Formula, Symmetry, System, Theory, Remark, Result
PtGe2, "Pnnm, no. 58", "(110)-oriented surface, d_slab = 12.7 Å", r2SCAN+SOC, doubtful: it includes the strain energy of another functional's geometry, surface energy 1.0 J/m²
Pd5RuGeSi2, "Amm2, no. 38", "(110)-oriented surface, d_slab = 6.9 Å", HSE06 hybrid DFT, -, density of states within about 0.2 eV of the Fermi level 0.357 states/eV per atom
YInSe2, R3m, -, DFT (PBEsol), -, volume 27 Å³ per atom
Pd2Ti, "I4/mmm, no. 139", "substitutional Li impurity at the Pd site, substituted fraction x = 1/18", r2SCAN-L, doubtful: it includes the strain energy of another functional's geometry, substitution energy 0.4 eV
wurtzite-stannite HgCu2SiSe4, -, "substitutional Ge impurity at the Si site, substituted fraction x = 1/4", GAM, -, calculated gap between filled and empty levels 0.000 eV
ZnNiLa2O6, "R-3, no. 148", -, DFT (PBEsol), -, formation energy -2.4 eV per atom
NbLaO4, "Cmc21, no. 36", -, HSE06 hybrid DFT, -, formation energy -3.2 eV per atom
Bi2MnMgS4Cl2, "C2/m, no. 12", -, DFT-LDA, not the ground state, largest spin moment on one atom 4.638 μB
CuNi3Co6, "Amm2, no. 38", -, SevenNet-0 (machine-learned potential), without LO-TO splitting, highest zone-center phonon 269 cm⁻¹
InTi3, "Fm-3m, no. 225", "(110)-oriented surface, d_slab = 4.6 Å", DFT (PBEsol), "doubtful: the cells may differ in a second way, such as a distortion that only some of them made, so their differences needn't come from the stated change", magnetic moment 0.0 μB per atom
AlGaB2P4, "Cm, no. 8", -, DFT (PBEsol), -, longitudinal speed of sound in a polycrystal 8.278 km/s; transverse speed of sound in a polycrystal 4.959 km/s; elastic Debye temperature 655.7 K
Heusler FeCo2Si, -, "substitutional Pb impurity at the Fe site, substituted fraction x = 1/8", r2SCAN-L, -, density of states within about 0.4 eV of the Fermi level 0.862 states/eV per atom; net spin moment of the cell 42.09 μB; largest spin moment on one atom 2.926 μB